DFT results

- rubidium thallium sulfide (RbTlS) (space group R3m, rhombohedral): PBEsol ΔEf -0.7 eV per atom
- cesium indium chloride (CsIn4Cl5) (space group I4/m, tetragonal): PBEsol (remark: without LO-TO splitting) maximum zone-center phonon frequency (no LO-TO splitting) 167 cm⁻¹
- hafnium germanate (HfGeO4) (space group Pmmm, orthorhombic): PET-OMat-S (machine-learned potential) (remark: without LO-TO splitting) maximum zone-center phonon frequency (no LO-TO splitting) 857 cm⁻¹
- ordered Cd0.4Hg0.6Te (space group I-4m2, tetragonal): r²SCAN0 theoretical Eg (direct) 1.066 eV